Simulation summary

Ga2ScBN4 in No. 160 by rev-vdW-DF2 -> reciprocal of the direction-averaged inverse hole effective mass 0.652 m₀